Simulation summary

With PBEsol, we obtain for ZnIn2Se2S2 in Cmm2 a volume per atom of 25.0 Å^3/atom. Calculations on Hf3TiSe8 in P2/m with optB88-vdW yield a volume per atom of 25.0 Å^3/atom.